When a free-standing (010) film of 6 cation layers cut from antipolar orthorhombic (Pbca) ZrO2 (indexed on a 10.1 × 5.3 × 5.1 Å cell, with 2 HF taken up on each face per 51 Å² cell) is calculated with r2SCAN+rVV10 (remark: not checked against measurements), the mean cation–anion bond length in cation layer 1 (numbered from the surface, average of the two faces) is 2.112 angstrom, the mean cation–anion bond length in cation layer 2 (numbered from the surface, average of the two faces) is 2.148 angstrom and the mean cation–anion bond length in cation layer 3 (numbered from the surface, average of the two faces) is 2.150 angstrom.
When a free-standing fluorite (Fm-3m) CeO2(100) slab with 6 cation layers (HCl uptake: 1 per 29 Å² per face) is calculated with r2SCAN+rVV10 (remark: not checked against measurements), the mean cation–anion bond length in cation layer 1 (numbered from the surface, average of the two faces) is 2.322 angstrom, the mean cation–anion bond length in cation layer 2 (numbered from the surface, average of the two faces) is 2.346 angstrom and the mean cation–anion bond length in cation layer 3 (numbered from the surface, average of the two faces) is 2.349 angstrom.